| formula | space group | method | remark | energy of mixing ΔE_mix (reference states: CaZn2Bi2 and SrZn2Bi2, both in space group P-3m1) [meV/atom] |
|---|---|---|---|---|
| SrCaZn4Bi4 | C2/m | optB86b-vdW | doubtful: it includes the strain energy of another functional's geometry | 3.127 |